First-principles data

monoclinic Ti6O2N3 [C2/m, no. 12]; DFT (r2SCAN); calculated bandgap energy 0.00 eV
tetragonal MnIn31O32 [I4mm, no. 107]; hybrid DFT (HSE06); calculated bandgap energy 1.08 eV
monoclinic Cu2ZnGeTe2S2 [C2, no. 5]; HSE06+D3; calculated bandgap energy 1.26 eV
monoclinic Ag2Hg2Te3O12 [P21/c, no. 14]; hybrid DFT (HSE06); calculated bandgap energy 1.85 eV
rhombohedral Sc6IrO12 [R-3, no. 148]; hybrid DFT (HSE06); calculated bandgap energy 2.11 eV
tetragonal zircon BiVO4 [I41/amd]; G0W0 with spin-orbit coupling; calculated bandgap energy 3.95 eV
rhombohedral YBi3O6 [R-3, no. 148]; hybrid DFT (HSE06); calculated bandgap energy 3.33 eV
monoclinic Hg3TeS2 [Cc, no. 9]; r2SCAN+rVV10 (remark: without spin-orbit coupling); calculated bandgap energy 0.00 eV